compound & case & functional & remark & result \\
\hline
H interstitial defect in the vicinity of the orthorhombic Hf0.5Zr0.5O2(100)/a-Al2O3 interface & 3.6 Å inside a-Al2O3 from interface 1, coordinated by 1 O (q = +1) or 2 Al (q = -1) & HISS & one site in one model; a metastable level in HSE06; the same calculation in HSE06 missed its lab check & transition level above valence band of orthorhombic Hf0.5Zr0.5O2 (0/-1) 3.10 eV \\
Hf substituting for Si near the interface of orthorhombic-phase Hf0.5Zr0.5O2(100) on amorphous SiO2 & within a-SiO2, 2.1 Å beyond interface 2, first shell of 4 O & DFT-HSE06 & one site in one model; includes a wider rearrangement of the stack; involves a charge at which the stack's own anions bond to each other; not converged with the cell's size; its depth differs with its charge; this method missed its lab check & transition level above valence band of orthorhombic Hf0.5Zr0.5O2 (+4/+2) 1.47 eV; transition level below conduction band of orthorhombic Hf0.5Zr0.5O2 (+4/+2) 4.10 eV; transition level above valence band of amorphous SiO2 (+4/+2) 1.97 eV; transition level below conduction band of amorphous SiO2 (+4/+2) 5.50 eV; transition level above valence band of orthorhombic Hf0.5Zr0.5O2 (+2/0) 1.76 eV; transition level below conduction band of orthorhombic Hf0.5Zr0.5O2 (+2/0) 3.80 eV \\